Computed values

compound	case	method	remark	log10(rate/s⁻¹) per free site, from the gas at 1 Torr and 25 °C	log10(rate/s⁻¹) per free site, from the gas at 1 Torr and 250 °C	log10(rate/s⁻¹) per free site, from the gas at 1 Torr and 600 °C	log10 of the surface reaction rate constant in s⁻¹ at 25 °C, from the adsorbed state	log10 of the surface reaction rate constant in s⁻¹ at 250 °C, from the adsorbed state
silicon (100)-(2×1) with a single hydrogen on each dimer atom	etch step (*Si)2(*SiH)SiCl + HCl(g) → (*Si)(*SiH)SiCl2 + *SiH (HCl breaking the Si-Si back bond), 1.18 nm² cell	transition-state theory on r²SCAN+rVV10	this method missed its lab check on barriers; other bonds change too	-19.3	-9.8	-4.6	-12.6	-2.1